First-principles data

Zn<sub>2</sub>Ga<sub>2</sub>Te<sub>5</sub> [P-3m1] was studied in PBE+D3, where its density of states within about 0.2 eV of the Fermi level equals 0.407 states/eV per atom.
Within HSE06@PBE, CdZn2S3 [P3m1] (-3.6% uniaxial strain along [1-100]) is found to have a calculated smallest direct gap of 2.314 eV.